Calculated properties

InGaSe2 (space group P-6m2) by PBE+D3(BJ) → formation energy -0.50 eV per atom
HfNbSi2 (space group R-3m) by GGA-PBEsol → formation energy -0.43 eV per atom